| Crystal | Symmetry | Case | Theory | Remark | Energy relative to the Pm-3m structure [meV/atom] |
|---|---|---|---|---|---|
| AsFe3 | Pm-3n, #223 | - | RPA@PBEsol | doubtful: it includes the strain energy of another functional's geometry | -12.23 |
| CdAg3 | Cmcm | - | r2SCAN+D3(BJ) | doubtful: it includes the strain energy of another functional's geometry | 14.00 |
| AlPd3 | I4/mmm, #139 | - | BLYP | doubtful: it includes the strain energy of another functional's geometry | -13.82 |
| LaSb (lanthanum monoantimonide) | F-43m, #216 | - | rSCAN | doubtful: it includes the strain energy of another functional's geometry | 230.6 |
| cubic perovskite caesium magnesium fluoride | - | input structure in space group I4/mcm | DFT-PBEsol | - | 0.00 |
| cubic potassium tantalum oxide | - | input structure in space group P4mm | RPA@r2SCAN | - | -0.02 |
| MgOSc3 | Cmmm, #65 | - | optB86b-vdW | doubtful: it includes the strain energy of another functional's geometry | 18.58 |
| B1 plutonium antimonide | - | - | DFT-HSE06 | doubtful: it includes the strain energy of another functional's geometry | -149.9 |
| CsPbBr3 (cesium lead tribromide) | I4/mcm, #140 | - | DFT-r2SCAN | doubtful: it includes the strain energy of another functional's geometry | -9.29 |